Relaxed structures from a DFT study of the reaction Rh(acac)(CO)2* + O* → Rh(CO)2* + CH3C(O)2CHC(CH3)O* on Rh(211) precovered with 7.9 O per nm²

They can include metastable forms and reference structures, such as a clean host or a free molecule. Learned potentials proposed many of the starting structures, and made any amorphous part.

A slab (O14Rh120), relaxed in rev-vdW-DF2 with the first 60 atoms held:
134
Lattice="13.4753 0 0 -2.6951 13.2031 0 0 0 27.5" pbc="T T F"
Rh 6.738 0 6
Rh -0.27 1.32 6
Rh 6.199 2.641 6
Rh -0.808 3.961 6
Rh 5.66 5.281 6
Rh -1.347 6.601 6
Rh 5.121 7.922 6
Rh -1.887 9.242 6
Rh 4.582 10.562 6
Rh -2.426 11.883 6
Rh 2.156 0.44 6.778
Rh 8.624 1.76 6.778
Rh 1.617 3.081 6.778
Rh 8.085 4.401 6.778
Rh 1.078 5.721 6.778
Rh 7.546 7.042 6.778
Rh 0.539 8.362 6.778
Rh 7.007 9.682 6.778
Rh 0 11.002 6.778
Rh 6.468 12.323 6.778
Rh 11.05 0.88 7.556
Rh 4.043 2.2 7.556
Rh 10.511 3.521 7.556
Rh 3.504 4.841 7.556
Rh 9.972 6.161 7.556
Rh 2.965 7.482 7.556
Rh 9.433 8.802 7.556
Rh 2.426 10.122 7.556
Rh 8.894 11.443 7.556
Rh 1.887 12.763 7.556
Rh 0 0 8.334
Rh 6.468 1.32 8.334
Rh -0.539 2.641 8.334
Rh 5.929 3.961 8.334
Rh -1.078 5.281 8.334
Rh 5.39 6.601 8.334
Rh -1.617 7.922 8.334
Rh 4.851 9.242 8.334
Rh -2.156 10.562 8.334
Rh 4.312 11.883 8.334
Rh 8.894 0.44 9.112
Rh 1.887 1.76 9.112
Rh 8.355 3.081 9.112
Rh 1.347 4.401 9.112
Rh 7.816 5.721 9.112
Rh 0.808 7.042 9.112
Rh 7.277 8.362 9.112
Rh 0.27 9.682 9.112
Rh 6.738 11.002 9.112
Rh -0.269 12.323 9.112
Rh 4.312 0.88 9.89
Rh 10.78 2.2 9.89
Rh 3.773 3.521 9.89
Rh 10.241 4.841 9.89
Rh 3.234 6.161 9.89
Rh 9.702 7.482 9.89
Rh 2.695 8.802 9.89
Rh 9.163 10.122 9.89
Rh 2.156 11.443 9.89
Rh 8.624 12.763 9.89
Rh 13.199 1.322 10.638
Rh 6.18 2.653 10.643
Rh 12.124 6.592 10.633
Rh 5.131 7.915 10.632
Rh 4.575 10.563 10.642
Rh 4.033 13.199 10.648
Rh 12.65 3.963 10.673
Rh 5.641 5.28 10.723
Rh 11.568 9.231 10.664
Rh 11.046 11.856 10.663
Rh 2.136 0.422 11.4
Rh 8.596 1.776 11.432
Rh 1.604 3.078 11.387
Rh 1.07 5.732 11.413
Rh 7.515 7.029 11.446
Rh 0.543 8.373 11.372
Rh 7.008 9.669 11.4
Rh -0.036 10.982 11.447
Rh 6.456 12.338 11.386
Rh 8.04 4.394 11.474
Rh 11.054 0.886 12.152
Rh 4.007 2.188 12.186
Rh 10.514 3.543 12.185
Rh 3.464 4.834 12.168
Rh 9.943 6.157 12.178
Rh 2.958 7.495 12.176
Rh 9.443 8.791 12.174
Rh 2.442 10.143 12.173
Rh 8.874 11.448 12.16
Rh 1.887 12.737 12.186
Rh 6.434 1.299 12.906
Rh 4.872 9.272 12.903
Rh 12.908 2.614 13.03
Rh 11.861 7.878 13
Rh 4.265 11.906 13.048
Rh -2.685 13.178 13.003
Rh 5.883 3.829 13.129
Rh 12.352 5.218 13.054
Rh 5.303 6.723 13.13
Rh -2.118 10.482 13.142
Rh 1.78 1.727 13.656
Rh 1.283 4.355 13.697
Rh 6.758 11.007 13.725
Rh -0.327 12.324 13.736
Rh 8.863 0.425 13.821
Rh 0.878 7.071 13.768
Rh 7.279 8.463 13.756
Rh 0.333 9.721 13.766
Rh 8.361 3.037 13.857
Rh 7.876 5.765 14.006
Rh 10.806 2.145 14.428
O 5.997 5.356 14.36
O -0.906 6.647 14.396
Rh 8.695 12.792 14.405
Rh 9.09 10.303 14.487
Rh 4.376 0.956 14.569
Rh 10.292 4.827 14.608
Rh 2.864 8.731 14.598
Rh 3.57 3.448 14.654
Rh 3.13 6.053 14.668
Rh 9.815 7.724 14.694
Rh 2.223 11.466 14.703
O 5.389 12.005 14.7
O 5.309 2.653 14.882
O 4.41 7.458 14.901
O 10.801 9.512 14.919
O 7.919 7.353 15.237
O 0.939 8.54 15.188
O 9.029 1.755 15.274
O 8.471 4.397 15.296
O 0.783 12.614 15.343
O 2.169 4.541 15.465
O 10.58 6.292 15.721
O 3.265 10.296 15.652
